Simulation summary

compound	space group	theory	principal EFG component Vzz at the Cu site [×10²¹ V/m²]	η of the EFG at Cu	magnitude of CQ(Cu) [MHz]	highest Cu NQR frequency [MHz]	principal EFG component Vzz at the Zn site [×10²¹ V/m²]	η of the EFG at Zn
Ca6CuZn	I4/mmm, No. 139	DFT-r2SCAN	0.64	0.00	3.43	1.71	-0.18	0.00